First-principles data

## TiV7O12 (P1)
DFT (r2SCAN) results
E_form: -2.74 eV per atom

## boron nitride (BN), interstitial zinc diffusion, hexagonal, charge state 0
RPA+ on r2SCAN's orbitals results
remark: this method missed its lab check
migration energy within the (0 0 1) plane: 0.08 eV